Within GGA-PBEsol, orthorhombic Zr2TiPd3GeSi2 (Imm2, #44) (remark: doubtful) is found to have an electron effective mass of 0.79 m₀.
monoclinic MgYRh2SnSi (C2/m, #12) was studied in BEEF-vdW (remark: doubtful: it includes the strain energy of another functional's geometry), where its mixing energy relative to MgYRh2Sn2 and MgYRh2Si2 in the P-3m1 structure equals -20.38 meV atom⁻¹.